First-principles data

formula  space group  theory  remark  mean electron effective mass [electron masses]
HfO6Sr2Zr  Cm, no. 8  SCAN+rVV10  -  0.48
CdKSb  P63/mmc, no. 194  DFT (r2SCAN)  -  0.04
AgOSeY  R-3m, no. 166  TASK  -  0.49
LaS6SbSn  P312, no. 149  TASK  doubtful  0.85
O8ScSr2Y3  Pmn21, no. 31  DFT (r2SCAN)  -  0.82
AlCa2GaO5  Cm, no. 8  DFT (r2SCAN)  -  0.42
Na3S2Se2Ta  Fmm2, no. 42  vdW-DF2  -  1.56
FNa2O2Rh  P-3m1, no. 164  SOGGA11  -  2.03
BN4PSi  R3, no. 146  hybrid DFT (HSE06)  -  1.48
As3Cs2K2Mg4Sb  I4mm, no. 107  DFT (PBEsol)  -  0.15
CsILi2Te  I4mm, no. 107  DFT (r2SCAN)  -  0.44
AlBiSe3  R3m, no. 160  HSE06+D3(BJ)  -  0.26